First-principles data

Within HISS, a (11-20)-oriented surface of CoPd4Ni3 [P3m1, No. 156] (6.6 Å film) is found to have a WF of 4.4 eV.
Within hybrid DFT (HSE06), a (100)-oriented surface of La5Ir2Zn5 [C2/m, No. 12] (11.5 Å film) is found to have a WF of 2.6 eV.
A (100)-oriented surface of CaNiRuGe2 [I-4m2, No. 119] (6.0 Å film) was studied in hybrid DFT (HSE06), where its WF equals 4.1 eV.
A (001) film of Ta2W (about 10 Å thick, with V for the outermost Ta) was studied in DFT (LDA), where its WF equals 4.0 eV.
Within HSEsol, a (100)-oriented surface of ScZnSn [Pnma, No. 62] (13.3 Å film) is found to have a WF of 4.4 eV.
V_Se[0] (6-fold site) in a sheet of In3Se4 (28-atom cell) was studied in SCAN+rVV10 (remark: doubtful), where its WF equals 5.2 eV.
A (0001)-oriented surface of Rh2Cu2Zn3 [R-3m, No. 166] (18.1 Å film) was studied in r²SCAN+SOC, where its WF equals 4.6 eV.
Within hybrid DFT (HSE06), a (11-20)-oriented surface of ordered TaW0.5Mo0.5C2 [P3m1, No. 156] (5.9 Å film) is found to have a WF of 4.2 eV.
Within HSE03, a (110)-oriented surface of CoNiAs [F-43m, No. 216] (7.6 Å film) is found to have a WF of 4.8 eV.
A (100)-oriented surface of CaRhPtGa2 [P4/nmm, No. 129] (6.4 Å film) was studied in v2-sregTM, where its WF equals 4.2 eV.
A (10-11)-oriented surface of Hf2S [P63/mmc, No. 194] (11.2 Å film) was studied in DFT (PBEsol), where its WF equals 4.1 eV.
A (10-10) film of CaAg2In (about 8 Å thick (on the ordered crystal's own axes), with Cd for the outermost Ag) was studied in hybrid DFT (HSE06), where its WF equals 3.3 eV.